formula; space group; case; functional; electronic density of states at the Fermi energy, N(EF) [states/(eV atom)]
RuAl; Pm-3m, cubic; Al randomly substituted for Ru, concentration 12% on the ruthenium sublattice, 6.1 per 100 sites overall; PBEsol; 0.55
Pt2Al3; P-3m1, trigonal; random distribution of platinum vacancies, concentration 15% on the platinum sublattice, 6.0 per 100 sites overall; LDA on PBEsol geometries; 0.21